CsAuUSe3 (Cmcm) | PET-OMat, on slabs that it relaxed and DFT didn't | average surface energy of the equilibrium crystal shape from slabs relaxed only with a machine-learning potential: 0.22 J/m2 | area fraction of the dominant facet family in the Wulff shape (slabs relaxed by MLIP only): 39 % | equilibrium crystal shape (ECS) flatness with MLFF-only slab relaxation: 2.37 | elongation of the equilibrium crystal shape from slabs relaxed only with a machine-learning interatomic potential: 1.08 | sphericity Ψ of the Wulff construction from MLIP-relaxed slabs without DFT relaxation: 0.80
Th3Bi (P4/nmm) | PET-OMat, on slabs that it relaxed and DFT didn't | average surface energy of the equilibrium crystal shape from slabs relaxed only with a machine-learning potential: 0.47 J/m2 | area fraction of the dominant facet family in the Wulff shape (slabs relaxed by MLIP only): 54 % | equilibrium crystal shape (ECS) flatness with MLFF-only slab relaxation: 2.32 | elongation of the equilibrium crystal shape from slabs relaxed only with a machine-learning interatomic potential: 1 | sphericity Ψ of the Wulff construction from MLIP-relaxed slabs without DFT relaxation: 0.74